Simulation summary

At the DFT-PBEsol level, La₂NiPtSi₂ (space group Pc) shows a cell volume per atom of 20.7 Å^3/atom.
According to PET-OMat-S (machine-learned potential), Li₂Ta₂SeS₃ (space group P3m1) (uniaxial strain ε = -1.5% along [1-100]) has a cell volume per atom of 16.3 Å^3/atom.
According to DFT-PBEsol, Co2RuAl3 (space group P4/mmm) has a cell volume per atom of 12.0 Å^3/atom.
At the DFT-PBEsol level, Ba2HfZrO6 (space group Fm-3m) (at 5 GPa) shows a cell volume per atom of 14.1 Å^3/atom.